Simulation summary

gas-phase reaction AlBr3(NH2Me) → AlBr3 + MeNH2
functional: a collision-limit estimate on ωB97M-V//PBE0-D3(BJ)
remark: not checked against measurements
log10 of the upper-bound first-order rate constant (s⁻¹) in the high-pressure limit at 200 °C: -0.5
log10 of the upper-bound first-order rate constant (s⁻¹) in the high-pressure limit at 300 °C: 2.8
log10 of the upper-bound first-order rate constant (s⁻¹) in the high-pressure limit at 400 °C: 5.1

Rh2Si (Pnma, #62), Rh_i
functional: PBEsol
remark: not checked against measurements
effective formation energy at 300 °C and exact stoichiometry: 4.32 eV

gaseous Sn(OH), name: hydroxotin
functional: ωB97M-V//ωB97X-D3(BJ)
tin 5p content of the orbital vacated by vertical electron removal: 93 %
√⟨r²⟩ of the orbital emptied upon vertical ionization: 1.9 angstrom

gaseous MoO2(OMe), name: methoxodioxomolybdenum
functional: ωB97M-V//ωB97X-D3(BJ)
E(cation, optimized) − E(cation, neutral geometry): -0.34 eV
E(anion, optimized) − E(anion, neutral geometry): -0.21 eV

the gas-phase reaction Ru(acac)3 + HF → RuF(acac)2 + Hacac, acac: acetylacetonato
functional: r2SCAN-D4//PBE0-D3(BJ)
remark: not checked against measurements; the saddle lies below the separated products; the barrier from the reactants' complex may be much higher
apparent enthalpy barrier of the single step at 298 K, relative to infinitely separated reactants: 70.9 kJ mol⁻¹

isolated H atom on a free-standing pristine graphene sheet, at the TS for diffusion through the layer
functional: r2SCAN+rVV10
remark: the spin state depends on the k-mesh
total magnetic moment: 0.00 μB

gas-phase dissociative electron attachment e⁻ + BCl2(NEt2) → BCl2 + NEt2⁻
functional: B2GP-PLYP-D3(BJ)//ωB97X-D3(BJ)
remark: not checked against measurements
thermochemical threshold E_th(0 K): 4.68 eV

a-Nb2O5, one Ne atom, at the minimum-energy site of one simulation cell, centre 2.89 Å from the closest atom of the guest-free glass, closest contact Ne···O = 2.91 Å
functional: r2SCAN on r2SCAN+rVV10 geometries
remark: not checked against measurements; a learned potential made the glass
solution energy (relative to the free gas, negative if bound): -0.06 eV

amorphous indium gallium zinc oxide with an atomic ratio of In:Ga:Zn = 1:3:2, O atom (bonded to 1 Ga and 2 Zn; 3.28 Å from the defect) at an O vacancy holding one H (charge +1; as H on metal; the missing O was bonded to 1 In, 1 Ga and 1 Zn; nearest metals Zn at 1.7 Å, Ga at 2.0 Å, In at 2.6 Å, Ga at 3.1 Å and Ga at 3.2 Å)
functional: r2SCAN
remark: such values missed their lab check; a learned potential made the glass
¹⁷O quadrupolar coupling constant C_Q: -3.49 MHz
quadrupolar asymmetry parameter η_Q: 0.85

bixbyite In2O3(111) ALD starting surface with 3.4 bridging hydroxyls (OH) per nm², reaction O-H* + GaEt3 → O-GaEt2* + C2H6 (first ligand exchange), cell cross-section 1.78 nm² parallel to the surface
functional: HSE06-D3(BJ)//r2SCAN+rVV10
remark: r2SCAN+rVV10 missed its lab check on barriers
activation barrier from the adsorbed state: 0.96 eV
ΔE_TS with reactants at infinite separation as reference: -0.73 eV
reverse barrier from the adsorbed products: 1.85 eV
maximum uphill energy along the full pathway through desorption, from any state to any later one: 0.96 eV

the gas-phase dissociative electron attachment e⁻ + HiPr-amd → iPr-amd + H⁻, parent molecule: N,N'-diisopropylacetamidine
functional: ωB97M-V//ωB97X-D3(BJ)
remark: not checked against measurements
thermochemical threshold E_th(0 K): 3.31 eV

Ir(111) (clean surface), C atom (bonded to H and 2 C, and to Ir of the surface; C-C 1.43 to 1.48 Å, C-surface Ir 2.28 Å) of intact adsorbed CpH, surface coverage 0.98 nm⁻²
functional: RPBE ΔSCF on r2SCAN+rVV10 geometries
remark: its lab check passed, but had no case like this
C 1s XPS peak position on a Fermi-referenced binding-energy scale calibrated with one measured line: 284.17 eV

aqueous conversion of [TeO2(HO2)(OH)3]²⁻ (octahedral, singlet, ligand bound by 1 O, protonated at O) to [TeO3(HO2)(OH)]²⁻ (trigonal bipyramidal, singlet, ligand bound by 1 O, protonated at O), balanced by liquid water; ligand, in any protonation state: peroxide
functional: LC-ωPBE-D3(BJ)/SMD//B3LYP-D4 with no outer waters
remark: not checked against measurements
standard ΔG at 25 °C: 11.0 kJ mol⁻¹

S substituting for Al at the metastable form of the coincidence interface of Al-terminated θ-CuAl2(001) with N-terminated WC-type TaN(0001), one solute atom per 1.08 nm², matched at 3:15 surface cells, rotated by 15°, TaN strained by 0.1% and -3.7%
functional: r2SCAN
remark: this method missed its lab check; an idealized interface, with no sites tried inside the TaN; the clean interface may be only metastable; a lower structure may exist; the fracture surfaces are metastable; the conductor would break within itself first
Δ(2γ_int) per solute atom in the Rice-Wang model, solute on the CuAl2 fracture surface (negative = embrittling): -1.80 eV
W_sep(segregated) − W_sep(clean) per unit area, solute on the CuAl2 fracture surface: -0.27 J/m²

perovskite SrTiO3 with 1 Ti replaced by Al and 1 O by F in a supercell of 8 formula units, minimum-energy configuration among those sampled, fully optimized, P1 symmetry, a ≤ b ≤ c in pseudocubic notation
functional: PBEsol
remark: the same calculation in PBEsol on the r2SCAN+rVV10 structure missed its lab check; its symmetry isn't settled
a-axis high-frequency permittivity ε_∞: 5.78
ε_∞ along b: 5.80
optical-frequency dielectric constant for E ∥ c: 5.55

gas-phase reaction [In(OEt)]2 → 2 In(OEt)
functional: a collision-limit estimate on ωB97M-V//PBE0-D3(BJ)
remark: not checked against measurements
log10 of the upper-bound first-order rate constant (s⁻¹) in the high-pressure limit at 200 °C: 1.5
log10 of the upper-bound first-order rate constant (s⁻¹) in the high-pressure limit at 300 °C: 4.5
log10 of the upper-bound first-order rate constant (s⁻¹) in the high-pressure limit at 400 °C: 6.6

wurtzite Al0.67Sc0.33N doped with 8.33% La on the cation sites, zero stress, one Al28Sc16La4N48 special quasirandom structure (SQS)
functional: r2SCAN+rVV10
mean Born effective charge of Al, ⊥ c: 2.67 e
average Born effective charge of Al along the c axis: 2.74 e
mean Born effective charge of Sc, ⊥ c: 3.05 e
average Born effective charge of Sc along the c axis: 3.33 e
mean Born effective charge of La, ⊥ c: 3.83 e
average Born effective charge of La along the c axis: 3.77 e

adsorbed CH3C(CH2)CH3 on Si-terminated tetragonal WSi2(112)
functional: detailed balance with unit sticking on rev-vdW-DF2
remark: this method missed its lab check on binding energies
log10(k_des/s⁻¹) at 200 °C: 5.3
log10(k_des/s⁻¹) at 300 °C: 7.4
log10(k_des/s⁻¹) at 400 °C: 9.0

O vacancy close to the Ge(001)/GeO2 interface, distance to interface 2 = 2.5 Å, in a-GeO2, Ge coordination number 2
functional: HISS
remark: one site in one model; one charge is only metastable; the same calculation in HSE06 missed its lab check
defect level (0/-1) above E_V of germanium: 1.44 eV

the reaction CHCCH* → CHC* + CH* on Ni/Si-terminated NiSi(111) precovered with 10.4 Si per nm², 1.16 nm² cell
functional: rev-vdW-DF2
remark: not checked against measurements; the surface itself rearranges
reaction energy at infinite separation of the adsorbed species: -0.13 eV

amorphous Al2O3 with 7.2 OH per nm², surface Al atom (bonded to 5 O, and to N of the adsorbate; 1.9 Å below the adsorbate-free surface's top heavy atom) beside intact adsorbed NH3, coverage 0.90 per nm²
functional: r2SCAN on r2SCAN+rVV10 geometries
remark: one small patch, and a learned potential made the glass; the surface is metastable, as it has a lower form
ground-state partial charge on Al from Bader analysis: 2.52 e
q_Bader(Al) with the core hole (hole charge included): 2.95 e

amorphous In-Ga-Zn oxide (In:Ga:Zn = 1:1:4), O atom (bonded to 1 Ga and 3 Zn at 1.82 to 2.44 Å), defect-free, quenched sample 2
functional: r2SCAN with semicore states
remark: such values missed their lab check; a learned potential made the glass
¹⁷O quadrupolar coupling constant C_Q: 2.20 MHz

Cu2O(100) with bridging OH at an areal density of 5.6/nm², standing in for copper's native oxide, reaction [C4H12NSi]* + Ru(tmm)(CO)3 → [C4H12NSi]Ru(tmm)(CO)2* + CO (Ru(tmm)(CO)3 = tricarbonyl(trimethylenemethane)ruthenium) at a full inhibitor layer of bis(dimethylamino)dimethylsilane (bound by SiMe2(NMe2)2 + H* → SiC4H12N* + C2H7N; 1.4 per nm²), less one molecule per cell,, cell footprint 1.43 nm²
functional: r2SCAN+rVV10
remark: not checked against measurements
reaction energy from the separated reactants to the adsorbed products: 0.50 eV
overall reaction energy, separated reactants to separated products: 0.88 eV

bare Pt(111), one impact of a neutral 14.3 eV Xe atom, incident at 45° from the normal, on a line that passes 0.97 Å from Pt at the top and 1.34 Å from Pt at the top, slab at 0 K, depths below the host's highest atom, negative above it
functional: r2SCAN molecular dynamics
remark: one trajectory, not a mean
instantaneous slab kinetic energy (t = 90.3 fs): 1.11 eV
instantaneous slab kinetic energy (t = 94.3 fs): 1.93 eV
instantaneous slab kinetic energy (t = 133.7 fs): 3.59 eV
instantaneous slab kinetic energy (t = 174.4 fs): 3.16 eV
instantaneous slab kinetic energy (t = 234.7 fs): 2.02 eV
instantaneous slab kinetic energy (t = 275.2 fs): 2.25 eV